First-principles data

PBEsol predicts that Ba2LaTaO6 in R-3, #148 ((11-20)-plane biaxial strain: -0.5%) (remark: doubtful: the cells may differ in a second way, such as a distortion that only some of them made, so their differences needn't come from the stated change) has a direction-averaged hole mass m_h (harmonic mean) of 1.469 m_0, a strain-induced change in total energy of 0.084 meV/atom and an average of the two in-plane principal stresses (tension taken as positive) of -0.702 GPa.
r2SCAN+D3(BJ) gives CFN in Imm2, #44 (under 2 GPa) (remark: doubtful) a direction-averaged hole mass m_h (harmonic mean) of 2.668 m_0.
r2SCAN+D3(BJ) predicts that C4H4TlI3N2 in P-1, #2 (+1.5% uniaxial deformation along [010], cell otherwise fixed) (remark: doubtful) has a direction-averaged hole mass m_h (harmonic mean) of 2.924 m_0.
PBEsol gives Ag2AsPO6 in C2/m a direction-averaged hole mass m_h (harmonic mean) of 3.021 m_0.
GLLB-SC gives vacancy-ordered double perovskite cesium hexachloroplatinate(IV) in Fm-3m, #225 ([110] axis strained uniaxially by +0.8%) (remark: doubtful) a direction-averaged hole mass m_h (harmonic mean) of 4.458 m_0.
PBEsol predicts that a two-dimensional crystal of WMo2S6 (biaxial strain ε_∥ = +4.5%) has a direction-averaged hole mass m_h (harmonic mean) of 1.861 m_0, a strain-induced change in total energy of 58.37 meV/atom and an average in-plane stress σ_2D (+ tensile, − compressive) of 6.691 N/m.
rVV10 gives LiH4PCO3 in P21/c, #14 ([010] axis strained uniaxially by +1.2%) (remark: doubtful: the cell may not be fully relaxed) a direction-averaged hole mass m_h (harmonic mean) of 3.837 m_0, a strain-induced change in total energy of 0.271 meV/atom and a uniaxial stress σ (positive in tension) of 0.202 GPa.
HSE06+D3 predicts that C4H6N2S3 in P21/c, #14 (remark: doubtful) has a direction-averaged hole mass m_h (harmonic mean) of 4.644 m_0.
r2SCAN gives In2Al3N5 in C2/m (+2% biaxial strain in the (001) plane, other dimensions held) a direction-averaged hole mass m_h (harmonic mean) of 0.597 m_0, a strain-induced change in total energy of 12.51 meV/atom and an average of the two in-plane principal stresses (tension taken as positive) of 9.795 GPa.
r2SCAN+D3(BJ) gives dithallium oxide (Tl2O) in R-3m, #166 ([11-20] axis strained uniaxially by +1.5%) (remark: doubtful) a direction-averaged hole mass m_h (harmonic mean) of 0.264 m_0.
BEEF-vdW gives Cs2CrOBr5 in I4mm, #107 a direction-averaged hole mass m_h (harmonic mean) of 1.290 m_0 and a largest local magnetic moment (spin contribution) of 1.177 Bohr magnetons.
rSCAN gives Ca2Al2Te5 in P-3m1 a direction-averaged hole mass m_h (harmonic mean) of 0.496 m_0.
MS0 gives YAlCO in R-3m, #166 ([11-20] axis strained uniaxially by -2.4%) a direction-averaged hole mass m_h (harmonic mean) of 0.440 m_0.
mTASK gives Lu2C3N6 in C2/m (remark: doubtful) a direction-averaged hole mass m_h (harmonic mean) of 1.626 m_0.
PBEsol gives calcite-type indium(III) borate a direction-averaged hole mass m_h (harmonic mean) of 1.513 m_0.
r2SCAN predicts that K2SnAs2 in Ibam, #72 ([010] axis strained uniaxially by -0.8%) has a direction-averaged hole mass m_h (harmonic mean) of 1.357 m_0, a strain-induced change in total energy of 0.201 meV/atom and a uniaxial stress σ (positive in tension) of -0.219 GPa.
r2SCAN gives boron trisulfide (B2S3) in P3121, #152 (remark: doubtful) a direction-averaged hole mass m_h (harmonic mean) of 2.787 m_0.
PBEsol predicts that SrCa5Te6 in C2/m has a direction-averaged hole mass m_h (harmonic mean) of 0.306 m_0.
r2SCAN predicts that Cl in Cmce (at 3 GPa) (remark: doubtful) has a direction-averaged hole mass m_h (harmonic mean) of 1.265 m_0.
GLLB-SC predicts that Ga5Al3Se5S3 in P3m1, #156 (under 4.5 GPa) has a direction-averaged hole mass m_h (harmonic mean) of 0.461 m_0.
r2SCAN+D3(BJ) gives Bi4Sb2Te9 in Cm, #8 a direction-averaged hole mass m_h (harmonic mean) of 0.144 m_0.
r2SCAN+D3(BJ) gives Sc2S2Se in R-3m, #166 a direction-averaged hole mass m_h (harmonic mean) of 0.937 m_0, a G_H of 22.64 GPa, a Young's modulus (Voigt–Reuss–Hill average) of 57.27 GPa, a second-order elastic constant C11 of 120.1 GPa and a second-order elastic constant C12 of 32.06 GPa.
PBEsol predicts that InAlSb2 in R3m, #160 ((0001)-plane biaxial strain: +1%) has a direction-averaged hole mass m_h (harmonic mean) of 0.063 m_0, a strain-induced change in total energy of 1.941 meV/atom and an average of the two in-plane principal stresses (tension taken as positive) of 0.972 GPa.
PBEsol+D3(BJ) predicts that Cd2Zn3SSe4 in R3m, #160 has a direction-averaged hole mass m_h (harmonic mean) of 0.312 m_0.